DFT results

Calculations on a two-dimensional structure of HfSn2TeSe5 with DFT-LDA (remark: doubtful: it includes the strain energy of another functional's geometry) yield an enthalpy of mixing from the two-dimensional end members HfSn2Se6 and HfSn2Te6 of the same structure type of -1.833 meV per atom.
Calculations on a two-dimensional structure of HfSn2Te5Se with PET-MAD-S 1.6 (machine-learned potential) yield an enthalpy of mixing from the two-dimensional end members HfSn2Se6 and HfSn2Te6 of the same structure type of -10.33 meV per atom.